Calculated properties

## pyrochlore Ca₂O₇Ta₂, +1.6% uniaxial strain along [111], other dimensions held
DFT (PBEsol) results
electron band mass: 0.70 m_0

## C₁₀H₄Br₂N₄S₄ [P2₁/c], at 1 GPa
r2SCAN+D3(BJ) results
calculated electronic band gap: 1.39 eV

## CaCd₂P₂ [P3̄m1], +2% biaxial strain in the (0001) plane
DFT (PBEsol) results
remark: doubtful
⟨ε∞⟩: 12.69
orientationally averaged refractive index in the long-wavelength limit: 3.562

## AlMg₃Zr₄ [P4/mmm]
DFT (PBEsol) results
density of electronic states g(E) within roughly 0.2 eV on either side of the Fermi level: 0.785 states/eV per atom
elastic stiffness c11: 80.60 GPa
elastic stiffness c12: 83.94 GPa
elastic stiffness c13: 79.91 GPa
elastic stiffness c33: 89.93 GPa
elastic stiffness c44: 64.66 GPa

## CGeSi [P3̄m1], -1.2% biaxial strain in the (0001) plane
r2SCAN+rVV10 results
lattice parameter a: 3.010 Å
lattice constant c: 11.04 Å
crystallographic density Dx: 4.322 g/cc
avg. NN distance rNN: 1.901 Å
shortest C–X distance (X in the first shell): 1.846 Å
distance from carbon to the furthest atom in its first coordination sphere: 2.010 Å

## NbO₆Ti₂ [P312]
SevenNet-l3i5 (machine-learned potential) results
bulk elastic modulus: 192 GPa

## RbIrS2 [P63/mmc]
PET-OMat-S (machine-learned potential) results
elastic stiffness c44: 28.48 GPa
Hill-averaged Poisson ratio: 0.265
polycrystalline P-wave velocity: 4.104 km s⁻¹
S-wave velocity of the polycrystalline material: 2.319 km s⁻¹
ΘD (elastic): 276.2 K

## B₂BaGa₂O₇ [Cmcm]
HSEsol results
calculated electronic band gap: 5.87 eV

## SrNi2Pb2 [I4/mmm]
hybrid DFT (HSE06) results
calculated electronic band gap: 0.00 eV

## S₅Sn₄Te₃ [P3m1]
DFT (LDA) results
remark: doubtful: it includes the strain energy of another functional's geometry
E_f: -0.31 eV atom⁻¹

## YTaN2O [Fmmm], on the lattice of LaTaN2O
hybrid DFT (HSE06) results
avg. NN distance rNN: 2.137 Å
average distance from the Y site to its 8 nearest neighbors: 2.648 Å

## S₄Se₂Sn₂Zr [Cm], +0.8% uniaxial strain along [010]
PET-OMat-S+D3(BJ) (machine-learned potential) results
mean atomic volume: 23.6 A^3/atom